Calculated properties

[optB88-vdW//r²SCAN+rVV10] H-terminated Si(100)-(2×1), one H per surface dimer atom, trichloro(cyclopentadienyl)hafnium adsorbed, 1.18 nm² cell (remark: not checked against measurements): molecular adsorption energy (negative if bound) = -0.63 eV
[PBE0-D3(BJ)//ωB97X-D3(BJ)] the gas-phase dissociative electron attachment e⁻ + AlHPh → AlH + Ph⁻ (remark: not checked against measurements): thermochemical threshold at 0 K = 1.57 eV
[optB88-vdW//rev-vdW-DF2] hydrogen transfer from adsorbed CHNH to the Si-terminated (10-11) surface of hexagonal MoSi2 to form adsorbed HCN (remark: not checked against measurements): surface reaction energy ΔE, each adsorbate in its own cell = 0.01 eV
[HSE06-D3(BJ)//r²SCAN+rVV10] InP(110) (clean surface), reaction Be (adatom) + In (top layer) → Be (top layer) + In (adatom) (incorporation of an adatom), 1.47 nm² cell (remark: its k-points omit Γ, so the gap may be too wide): calculated gap of the thin slab with its surface states (with Be as an adatom) = 2.08 eV, highest occupied level of the slab (with Be as an adatom, relative to vacuum) = -5.45 eV, lowest unoccupied level of the slab (with Be as an adatom, relative to vacuum) = -3.37 eV, calculated gap of the thin slab with its surface states (with Be in the top layer, and the In atom that it displaced as an adatom nearby) = 2.03 eV, highest occupied level of the slab (with Be in the top layer, and the In atom that it displaced as an adatom nearby, relative to vacuum) = -5.43 eV, lowest unoccupied level of the slab (with Be in the top layer, and the In atom that it displaced as an adatom nearby, relative to vacuum) = -3.40 eV
[r²SCAN+rVV10] free-standing (001) slab of antipolar orthorhombic (Pbca) HfO2 with 6 cation layers, indexed on a 10.0 × 5.2 × 5.0 Å cell, at +1.5% biaxial strain, bare (remark: not checked against measurements): average cation Bader charge in cation layer 1 from the surface (averaged over both surfaces) = 2.58 e, average cation Bader charge in cation layer 2 from the surface (averaged over both surfaces) = 2.66 e, average cation Bader charge in cation layer 3 from the surface (averaged over both surfaces) = 2.67 e
[r²SCAN+rVV10] clean (0001) face of α-phase Al2O3, etch step (*Br)2(*O)3AlBr → the surface without it + AlBr3(g) (AlBr3 leaving; once the site has reacted with 3 HBr), 1.37 nm² cell (remark: other bonds change too): highest occupied eigenvalue of the reacted slab, referenced to the vacuum level, with no gas-phase products present = -5.81 eV, vacuum-aligned lowest unoccupied level of the product slab, free of gaseous products = -1.65 eV, outward dipole difference per cell, μ_final − μ_initial, between the surfaces after and before the step, with any gaseous product desorbed = 0.62 e Å
[rev-vdW-DF2//r²SCAN+rVV10] RuCp2 adsorbed on a free sheet of graphene, coverage 0.77 per nm², intact (remark: not checked against measurements): energy of adsorption, negative when adsorption is favorable = -0.45 eV
[rev-vdW-DF2] CH3 on EtCp-precovered Ru(0001) (1.9 EtCp/nm²), 1.59 nm² cell: net QTAIM charge on the adsorbate = -0.34 e, Δφ on adsorption = -0.16 eV, upper end of the adsorbate's harmonic vibrational spectrum = 2783 cm-1